Q: What does r2SCAN+rVV10 give for the reaction O-H* + HfCl4 → O-HfCl3* + HCl at a full inhibitor layer of trimethoxy(propyl)silane (bound by Si(nPr)(OMe)3 + H* → SiC5H13O2* + CH4O; 2.8 per nm²), less one molecule per cell, on amorphous SiO₂ surface bearing 4.1 OH groups per nm² (1.45 nm² of surface per supercell) (remark: an unconfirmed saddle; one patch of a glass that a learned potential made; the slab has a lower form)?
A: The Bader charge on the reacting O atom in the transition state is -1.48 e, the Bader charge on the reacting H atom in the transition state is 0.50 e, the Bader charge on the reacting Hf atom in the transition state is 2.55 e and the Bader charge on the reacting Cl atom in the transition state is -0.54 e.

Q: What does RPBE give for vacancy-assisted diffusion of substitutional indium on copper sites in Cu (path: the lowest for long-range travel) (remark: the same calculation in PBEsol missed its lab check)?
A: The activation volume for migration (positive when the barrier increases with pressure) is 2.1 Å3, the strain derivative of the migration barrier for biaxial strain in the (111) plane (tensile positive), minimum over orientations is -26 meV/%, the strain derivative of the migration barrier for biaxial strain in the (111) plane (tensile positive), maximum over orientations is -15 meV/%, the lowest (signed) strain coefficient of the migration energy among orientations, under uniaxial tension along [100] is -56 meV/% and the upper limit over orientations of the slope of hopping barrier versus tensile strain, uniaxial loading along [100] is 31 meV/%.

Task: estimate the r2SCAN+rVV10 result for monoclinic (P21/c) HfO2 with Ti on 6.25% of the cation sites (clamped to the polar phase's (111) plane at +1% biaxial strain, in its own lowest orientation, one quasi-random Hf30Ti2O64 cell) (remark: the monoclinic phase is strongly distorted).
Answer: average dynamical charge of Ti, Born (transverse) 5.22 e, average dynamical charge of Hf, Born (transverse) 5.25 e and average dynamical charge of O, Born (transverse) -2.63 e

Task: estimate the transition-state theory on rev-vdW-DF2//r2SCAN+rVV10 result for the reaction N2H4(g) → N2H3* + H* (dissociative adsorption; N2H3 goes to the Al rest atom and H to the Al adatom) at an adatom and the nearest rest atom (bare Al and bare Al) on clean AlN(0001)-(2×2) with Al adatoms (slab model with a 1.00 nm² lateral cell) (remark: r2SCAN+rVV10 missed its lab check on barriers).
Answer: log10 k (s⁻¹) for barrier crossing from the adsorbed state, 1100 °C 11.7, log10 k (s⁻¹) for barrier crossing from the adsorbed state, 1350 °C 12.0 and log10 k (s⁻¹) for barrier crossing from the adsorbed state, 1600 °C 12.2

Q: What does r2SCAN give for an In atom (bonded to 4 O; to 5 O without the defect; 2.68 Å from the defect) at an O vacancy holding one H (charge +1; as H on metal; the missing O was bonded to 4 In; nearest metals In at 2.0 Å, In at 2.3 Å, In at 2.5 Å, In at 2.7 Å and In at 3.6 Å) in amorphous indium gallium zinc oxide with an atomic ratio of In:Ga:Zn = 2:1:1 (remark: not checked against measurements; a learned potential made the glass; without the cell's charged background, about 0.2 eV higher per unit of positive charge; with the core hole its sign may differ)?
A: The initial-state contribution to the In 1s binding energy shift from the average over In atoms in the defect-free film is 0.37 eV and the In 1s binding energy shift in the initial-state approximation, relative to the same atom without the defect is 0.15 eV.

Q: What does r2SCAN+rVV10//rev-vdW-DF2 give for Ni(tmeda)Cl2 adsorbed on Al/Ni-terminated NiAl(110) precovered with 12.2 Al per nm² (1.64 nm² cell, tmeda: tetramethylethylenediamine) (remark: the same calculation in rev-vdW-DF2 missed its lab check on clean surfaces; an adsorbed state may be short-lived; it may split as it lands; may be bound too weakly, as this method favours another spin)?
A: The chemisorption or physisorption energy (negative if bound) is -1.83 eV and the adsorption energy relative to that on the clean surface (positive = destabilized) is -0.38 eV.

Q: What does r2SCAN+rVV10 give for Ca-doped polar orthorhombic Hf₀.₅Zr₀.₅O₂ (Pca2₁) with Ca on 3.12% of cation sites and charge-compensating vacancies on 1.56% of O sites (coherent with the (001) plane of the polar phase at +3% biaxial strain, in its own most stable orientation, one SQS supercell (Zr₁₆Hf₁₅CaO₆₃)) (remark: not checked against measurements)?
A: The smallest pseudocubic lattice constant is 4.958 Å, the b_pc (a_pc ≤ b_pc ≤ c_pc) is 5.196 Å and the long-axis lattice parameter of the pseudocubic cell is 5.411 Å.

Task: estimate the HSE06-D3(BJ)//r2SCAN+rVV10 result for the etch reaction BaF2(s) + CH4(g) → BaF(CH3)(g) + HF(g) of BaF₂ (bulk) (Fm-3m) (remark: only r2SCAN+rVV10 has a lab check's verdict).
Answer: overall reaction energy, normalised to the number of atoms removed 6.81 eV